Simulation summary

1. AgS2 (Pa-3): HSE06 crystal density 4.77 g cm⁻³, energy relative to competing phases 110 meV/atom
2. MgZnS2 (P-4m2): r²SCAN+rVV10 crystal density 3.06 g cm⁻³, energy relative to competing phases 46 meV/atom, cohesive energy (E_coh) 3.70 eV per atom
3. 1T-HfSe₂ (P3̄m1, #164): r²SCAN+D4 crystal density 7.24 g cm⁻³, energy relative to competing phases -222 meV/atom; vs measured: density = 7.46 g/cm³
4. ordered PrTe₀.₅S₀.₅ (R3m, #160): r²SCAN+rVV10 crystal density 6.49 g cm⁻³, energy relative to competing phases -8 meV/atom, density of states at the Fermi energy 0.09 per eV per atom